monoclinic CdSnSi2O7 in C2 was studied in MACE-MPA-0 (machine-learned potential) (remark: without LO-TO splitting), where its maximum zone-center phonon frequency (no LO-TO splitting) equals 1027 cm^-1. monoclinic SnSi2Ge3 in Cc was studied in B3LYP (remark: doubtful: it includes the strain energy of another functional's geometry), where its relative energy E_rel (reference: Imm2 ordering) equals -2.752 meV per atom.